DFT results

Formula	Space group	Functional	Tuned short-range exact-exchange mixing parameter [%]	Wannier spread Ω of the orbital used for tuning [Å²]
Hg3C2H2	No. 199	an optimally tuned hybrid (PBE-based)	29.9	3.71